Simulation summary

| Crystal | Symmetry | Case | Functional | Result |
|---|---|---|---|---|
| YSr7O8 | #225 | - | r2SCAN+rVV10 | calculated density 5.25 g/cm3; energy relative to competing phases 50 meV per atom; energy of cohesion 5.59 eV/atom; electronic DOS g(E_F) 0.15 per eV per atom |
| Cd3Ag | #221 | - | r2SCAN, from the Fermi surface | ⟨ω_p⟩ 9.03 eV |
| Cd3SeS2 | I4/mmm | (103) surface | r2SCAN+rVV10 | surface energy σ 0.70 J/m² |
| Ti3O4F | #71 | - | r²SCAN | calculated bandgap 0.00 eV |
| MoW2B6 | #63 | - | time-dependent r2SCAN | energy of the dominant peak in the electron energy-loss spectrum from time-dependent DFT 25.6 eV |
| V2HfHgO8 | #14 | temperature: 300 | Boltzmann equation in PET-MAD, on a structure that the potential relaxed and DFT didn't | average lattice thermal conductivity at 300 K from the Boltzmann transport equation with a machine-learned potential 2.22 W/(m K); lattice thermal conductivity along the most conductive direction at 300 K from the Boltzmann transport equation with a machine-learned potential 2.47 W/(m K); κ_L along the lowest-κ direction at 300 K (MLIP, BTE) 1.98 W/(m K); κ_ph anisotropy ratio (max/min, 300 K, MLFF + BTE) 1.25; mean phonon thermal conductivity κ_ph at 300 K for isotopically pure material (Boltzmann transport, machine-learned force field) 2.23 W/(m K); mode-averaged relative phonon linewidth ⟨Γ/ω⟩ (MLFF + BTE, 300 K) 2.76 % |
| PtMg2H | #140 | spin-orbit: if heavy | Eliashberg theory (on r2SCAN's linear response, with PBEsol's spin-orbit correction) | r2SCAN-based isotropic Migdal–Eliashberg critical temperature corrected for spin-orbit interaction where applicable 0.0 K; T_c (anisotropic Eliashberg, r2SCAN, any SOC correction included) 0.0 K; electron-phonon coupling strength 0.31; Allen–Dynes logarithmic average frequency 27.2 meV; γ (r2SCAN, with SOC correction if any) 2.71 mJ/(mol K²); λ × mean-squared phonon energy from r2SCAN (SOC correction included, if any) 1071 meV² |
| IrFe3LaSb12 | #148 | temperature: 300, mass of: La, mass: 200.0 | Boltzmann equation in r2SCAN, with La's mass set to 200 | directionally averaged κ_L at 300 K from the r2SCAN phonon BTE with one element's mass altered 2.92 W/(m K); phonon thermal conductivity κ_ph in the highest-κ direction at 300 K, from the Boltzmann equation with r2SCAN and a modified mass for one element 2.98 W/(m K); r2SCAN BTE phonon thermal conductivity κ_ph in the direction of poorest heat conduction at 300 K, with one element assigned a different mass 2.89 W/(m K); ratio of maximum to minimum directional lattice thermal conductivity at 300 K from the Boltzmann transport equation with r2SCAN and an altered atomic mass for one element 1.03; isotopically pure average lattice thermal conductivity at 300 K (r2SCAN, BTE, one element's mass changed) 2.94 W/(m K); mean fractional linewidth ⟨Γ/ω⟩ at T = 300 K from the phonon BTE (r2SCAN, one element assigned a different mass) 0.90 % |
| PbSc2Te3Se | Pnma | - | r²SCAN | calculated density 6.07 g/cm3; energy relative to competing phases 91 meV per atom; energy of cohesion 4.10 eV/atom |
| In3MgLiP4 | #23 | - | HSE | calculated bandgap 1.77 eV |
| ordered Cu2Cd0.5Zn0.5P8 | #2 | - | r2SCAN+rVV10 | cell volume per atom 17.4 Å^3/atom |
| WZnNF5 | #75 | - | r2SCANh | calculated bandgap 3.36 eV |
| NdSr3O4 | #221 | - | r²SCAN | minimum plasma frequency over polarization directions 3.86 eV; principal plasma energy ratio ħω_p,mid/ħω_p,max 1; planar-surface α_s 54 %; luminous transmittance in daylight (200 nm film) 20 %; −ε_1/ε_2 at 555 nm 0.00; reflectivity R(λ = 555 nm) 11 % |
| BeIr | #221 | - | r²SCAN | root mean square Fermi velocity 8.57 10⁵ m/s; plasma frequency along the a axis 10.07 eV; b-axis plasma energy ħω_p 10.07 eV; c-axis plasma energy ħω_p 10.07 eV |
| GaCd2Ag2AsTe6 | #8 | - | r²SCAN | magnetization M 0.00 Bohr magnetons per atom |
| Ga5MgO8 | #212 | - | r²SCAN | elastic shear modulus 73 GPa; elastic modulus (E) 193 GPa |